Simulation summary

Crystal, Case, Theory, Remark, Result
"a C dangling bond (backed by three C, a C on a Si site of the top layer) with added SH near the interface of SiO2 on the polar faces of 4H-SiC (model 4)", "1.1 Å into the 4H-SiC from interface 1, the Si face, (0001), of 4H-SiC against SiO2", HISS, "one site in one model; the site was built around H, so may be tight; a lower structure may be missing; the passivant also bonds to other atoms; its rebonding leaves an atom further out short of a bond; its depth differs with its charge; not checked against measurements", binding energy (positive if bound) relative to a free SH radical (Fermi level at the VBM of 4H-SiC) 0.46 eV
a Si dangling bond (backed by three O) with added SH near the interface of SiO2 on Si0.75Ge0.25(110) strained to Si, 4.3 Å into the amorphous SiO2 from interface 2, HISS, "one site in one model; the site was built around H, so may be tight; a lower structure may be missing; not checked against measurements", "BE relative to a free SH radical (positive = bound), charge state 0 initial and final 3.74 eV; E_b (positive = bound) vs. free SH radical, E_F = E_VBM of Si0.75Ge0.25 2.95 eV; binding energy of SH relative to the free radical (positive = bound), Fermi energy at the Si0.75Ge0.25 gap centre 3.53 eV; energy released on binding a free SH radical, E_F at the CBM of Si0.75Ge0.25 3.74 eV"